Calculated properties

| compound | case | theory | remark | result |
|---|---|---|---|---|
| gaseous TaF4Cl | - | PBE0-D3(BJ) | - | dipole moment 0.77 D; HOMO energy -10.50 eV; calculated HOMO-LUMO gap 7.67 eV; zero-point energy 26.9 kJ/mol; standard entropy at 298 K 370 J/(mol K); harmonic wavenumber of the strongest infrared band 662 cm-1 |
| rutile SnO2 | Au interstitial defect (Au_{i}) | G0W0@r²SCAN + r²SCAN relaxation energies | a lower state may be missing; spin-orbit coupling matters here, and is left out; less sure for a partly filled d or f shell; the host's gap may be too narrow; not converged with the cell's size; not checked against measurements | transition level above valence band (+2/+1) 1.62 eV |
| gaseous GaMe(CF3)⁻ | singlet, anion of: methyl(trifluoromethyl)gallium | ωB97X-D3(BJ) | - | shortest Ga-C distance (center to ligand) 2.074 Å; longest Ga-C distance (center to ligand) 2.191 Å; C-Ga-C angle 91 degrees |
| abstraction reaction HfCl4 + CH3 → HfCl3 + CH3Cl in the gas phase | - | PBE0-D3(BJ)//ωB97X-D3(BJ) | the same calculation in ωB97M-V missed its lab check on transition metals' reaction enthalpies; strong spin-orbit coupling is left out | reaction enthalpy at 298 K 143.6 kJ/mol |
| clean W(110) | reacted Ti(NMe2)4 (split into C8H23N4Ti (on W) and H (on W)), areal coverage of 0.88 per square nanometer | r²SCAN on r²SCAN+rVV10 geometries | other products may be lower | work function with the adsorbate 3.01 eV |
| AlN | substitutional O on the N site paired with a vacant Al site (O_{N}–Va_{Al}), charge -2, Cs symmetry, atom: the defect's O, with 3 Al as neighbours | RPBE at r²SCAN's lattice | - | single-atom (Einstein) wavenumber (stiffest axis, with all other atoms held) 615 cm-1 |
| otherwise H-passivated 4H-SiC(000-1) surface with bilayer-high steps | reaction Br* + H* → HBr(g) (recombinative desorption) at an atom of a step's edge and the lower terrace's nearest (Si-Br and C-H), A = 2.62 nm² per surface cell | RPBE//r²SCAN+rVV10 | r2SCAN+rVV10 missed its lab check on barriers; a spin crossing wasn't calculated | activation barrier 3.74 eV |
| V_O–F complex near the a-HfO2/a-In2O3 interface | at a depth of 1.0 Å in amorphous HfO2 from interface 1 | r²SCAN | one site in one model; a lower structure may be missing; not checked against measurements | binding energy (positive if bound) relative to interstitial F 5.1 Å into the amorphous HfO2 (Fermi level at the VBM of amorphous In2O3) 2.51 eV; binding energy (positive if bound) relative to interstitial F 5.1 Å into the amorphous HfO2 (Fermi level at mid-gap of amorphous In2O3) 2.51 eV; binding energy (positive if bound) relative to interstitial F 5.1 Å into the amorphous HfO2 (Fermi level at the CBM of amorphous In2O3) 2.51 eV |
| Gd-Ta co-doped m-HfO2 (P21/c), 3.12 cat% Gd and 3.12 cat% Ta | relaxed lattice parameters and positions (zero stress), one Hf30GdTaO64 SQS, no configurational averaging | HSE06 on r²SCAN+rVV10 geometries | not checked against measurements; 4f levels left out | calculated band gap (counting any defect levels) 5.3 eV |
| Y-doped anatase TiO2 with 4 Y substituting for Ti and 2 oxygen vacancies per 8 formula units | lowest-energy configuration found, relaxed to zero stress, space group C2/c, parent anatase axes with a ≤ b, single domain at 0 K and constant strain | LDA | the same calculation in r2SCAN+rVV10 missed its lab check; the anatase cell is probably only metastable; the anatase cell is partly reconstructed | permittivity between fields of ±1 MV/cm (along b) 19.8; polarization induced by 1 MV/cm (along b) 1.66 μC/cm²; energy density stored at 1 MV/cm (along b) 0.83 J/cm³ |
| amorphous SiO2 with 4.1 OH per nm² | etch step (*O)3Si(OH) + HF(g) + H2O(g) → (*O)3SiF + H2O(g) + H2O(g) (HF replacing OH, with H2O as the proton's relay), at a site where one Si atom starts bonded to O at 1.60, O at 1.63, O at 1.64, O at 1.64 Å, 1.45 nm² cell | RPBE//r²SCAN+rVV10 | r2SCAN+rVV10 missed its lab check on barriers; one patch of a glass that a learned potential made; one site of one small amorphous model; the surface is metastable, as it has a lower form | activation barrier (from the adsorbed state) 1.01 eV; transition-state energy (relative to the separated reactants) 0.23 eV; reverse barrier (from the adsorbed products) 1.02 eV; overall barrier (largest rise from any state to a later one, desorption included) 1.01 eV |
| Mg/Ta co-doped rocksalt GaN with 25% Mg and 12.5% Ta on the cation sites | relaxed lattice parameters and positions (zero stress), one Ga30Mg12Ta6N48 SQS, no configurational averaging | r²SCAN+rVV10 | - | volume per cation site 19.57 Å³ |
| an isolated pair of neutral Ti and Y atoms | lowest electronic state found, relative to the separate atoms | scalar-relativistic CCSD(T) | not checked against measurements | interaction energy (0.35 Å apart) 4110.8 eV; interaction energy (0.4 Å apart) 2822.1 eV; interaction energy (0.45 Å apart) 2008.7 eV; interaction energy (0.5 Å apart) 1479.3 eV; interaction energy (0.6 Å apart) 855.3 eV; interaction energy (0.7 Å apart) 517.4 eV |
| tin at the Σ9 (221)[1-10] symmetric tilt grain boundary in fcc gold | one solute per 0.77 nm² of boundary area | RPBE | the same calculation in r2SCAN missed its lab check | segregation energy from a substitutional site in bulk Au (negative if bound) (most stable site) -0.25 eV |
| gas-phase reaction SiMe2(OMe)2 + HF → SiMe2F(OMe) + MeOH | - | PBE0-D3(BJ) | not checked against measurements; the barrier from the reactants' complex may be much higher | activation enthalpy at 298 K (one step, from separated reactants) 51.6 kJ/mol; activation entropy at 298 K and 1 bar (one step, from separated reactants) -154 J/(mol K) |
| (2×1)-reconstructed Si(100) surface with one Si–OH and one Si–H per dimer, all Si–OH on the same side of the row | C atom (in C5H2F6O2; bonded to 2 C and O) of reacted hexafluoroacetylacetone (enol) (inserted into a surface Si-Si bond), areal coverage of 0.85 per square nanometer | PBEsol ΔSCF on r²SCAN+rVV10 geometries | not checked against measurements; other products may be lower; less sure, as electrons probably drifted into a level that the hole pulls down | core-level C 1s binding-energy shift (relative to C bonded to O and 2 C in gaseous Hhfac, 1.23, 1.43 and 1.54 Å from its heavy neighbours) -3.09 eV |